Computed values

Task: estimate the TASK result for Ba3ZnO4 in No. 167.
Answer: computed excess of the least direct gap over the band gap in TASK 0.08 eV

Task: estimate the TASK result for Cd3PI3 in No. 36.
Answer: computed excess of the least direct gap over the band gap in TASK 0.00 eV

Task: estimate the TASK result for GaGeSe in No. 166.
Answer: computed excess of the least direct gap over the band gap in TASK 0.00 eV

Q: What does TASK give for zinc blende BeS in No. 216?
A: The computed excess of the least direct gap over the band gap in TASK is 2.70 eV.

Task: estimate the TASK result for Ag3Hg2In3Te8 in No. 81.
Answer: computed excess of the least direct gap over the band gap in TASK 0.00 eV

Q: What does TASK give for Sr2CaWO6 in P21/c?
A: The computed excess of the least direct gap over the band gap in TASK is 0.03 eV.

Q: What does TASK give for Sr5P8 in No. 12?
A: The computed excess of the least direct gap over the band gap in TASK is 0.10 eV.

Q: What does TASK give for CaCd2P2 in No. 164?
A: The computed excess of the least direct gap over the band gap in TASK is 0.00 eV.

Task: estimate the TASK result for MgSc2S4 in No. 227.
Answer: computed excess of the least direct gap over the band gap in TASK 0.00 eV

Task: estimate the TASK result for InS in Pnnm.
Answer: computed excess of the least direct gap over the band gap in TASK 0.30 eV

Task: estimate the TASK result for CaMgZnP2 in No. 156.
Answer: computed excess of the least direct gap over the band gap in TASK 0.45 eV

Q: What does TASK give for CuInSeS in No. 24?
A: The computed excess of the least direct gap over the band gap in TASK is 0.00 eV.

Task: estimate the TASK result for Ga4SnSb2Se in No. 121.
Answer: computed excess of the least direct gap over the band gap in TASK 0.00 eV

Q: What does TASK give for Ge2Se3 in Pnma?
A: The computed excess of the least direct gap over the band gap in TASK is 0.18 eV.

Task: estimate the TASK result for cotunnite-type BaBrCl.
Answer: computed excess of the least direct gap over the band gap in TASK 0.06 eV

Task: estimate the TASK result for Ag2GaBO4 in No. 82.
Answer: computed excess of the least direct gap over the band gap in TASK 0.34 eV